Calculations on the (001) surface plane of AlHf₄Si (I422, #97) (slab: large) with RPBE yield a ΔE_CO* (RPBE) of -2.688 eV.

With RPBE, we obtain for the (010) surface plane of ordered Sr₀.₅Ca₀.₅Sn (Pmma, #51) (slab: large) a ΔE_CO* (RPBE) of -1.30 eV.

Calculations on the (100) surface plane of RhBiSe (P2₁3, #198) with RPBE yield a ΔE_CO* (RPBE) of -1.35 eV.

With RPBE, we obtain for the (10-1) surface plane of AgGe₃Te₄ (Pm, #6) (remark: relaxed again to a c axis 8% longer than its try's) a ΔE_CO* (RPBE) of -0.01 eV.